Nb3WSeTe7 (Cm), Sb substituting for Nb (site 2 of 3), 1 in 9 / r2SCAN+rVV10 (remark: doubtful: it includes the strain energy of another functional's geometry) / energy of substitution 3.19 eV
WAs2 (C2/m), Te substituting for As (6-fold site), 1 in 24 / DFT (PBEsol) / energy of substitution 1.33 eV
Ta2NbMo2S10 (No. 1), nitrogen-for-sulfur substitution (N_{S}) (site 5 of 10), 1/20 substitution / SOGGA (remark: doubtful: it includes the strain energy of another functional's geometry) / energy of substitution 1.29 eV
α-Y2NCl3, bromine-for-chlorine substitution (Br_{Cl}) (3-fold site), 1/12 substitution / r2SCAN meta-GGA / energy of substitution 0.62 eV